When a F–F defect pair (F_O–F_O) in ferroelectric orthorhombic HfO₂ (charge +1, spin 1/2, on the O site with 3 Hf at a mean 2.10 Å and the O site with 3 Hf at a mean 2.10 Å, about C1 symmetry, nucleus: Hf with 5 O at 2.05 to 2.31 Å and 2 F at 2.17 to 2.31 Å, with the most spin) is calculated with r2SCAN on HSE06 geometries (remark: hardly checked against measurements for such a metal; this charge is never the stable one; the electron may be partly the host's own; the orbital term is left out, and may be large; the isotropic part lacks core polarization), the isotropic ¹⁷⁷Hf hyperfine coupling a is -20.2 MHz and the axial ¹⁷⁷Hf hyperfine coupling b (A∥ = a + 2b) is 6.10 MHz.